{"formula": "the reaction NH2* + O* → NH* + OH* on Al-terminated Ni2Al3(10-11)", "xc": "optB88-vdW//rev-vdW-DF2", "remark": "the same calculation in rev-vdW-DF2 missed its lab check", "activation barrier from reactants adsorbed at infinite separation [eV]": 1.18}
{"formula": "Ga on Ti's site in amorphous Ti38B25N37", "case": "mean over sites", "xc": "DFT (r2SCAN)", "remark": "not checked against measurements; a learned potential made the glass; some hops end in hardly any well; sites were chosen for an easy hop of the host's atom", "migration barrier into a neighboring Ti vacancy [eV]": 0.58, "vacancy-assisted diffusion activation energy measured from the Ti self-diffusion value (difference of migration barriers, less the binding to the vacancy) [eV]": -0.73}
{"formula": "zinc-blende GaAs", "sg": "F-43m", "case": "F on As's site, charge +2, C2v symmetry, atom: the defect's F, with 2 Ga as neighbours", "xc": "DFT (r2SCAN)", "Ga–F–Ga bond angle [degrees]": 136}
{"formula": "the reaction N2H4* → 2 NH2* on Ru(10-15) precovered with 2.4 Me-amd per nm²", "case": "1.69 nm² cell, Me-amd: N,N'-dimethylacetamidinate", "xc": "harmonic transition-state theory on optB88-vdW//rev-vdW-DF2", "remark": "the same calculation in rev-vdW-DF2 missed its lab check on clean surfaces' barriers; any barrier to entering the layer is left out", "common logarithm of the reaction probability per surface collision from the gas phase at 300 °C, layer blocking not included": 0.0}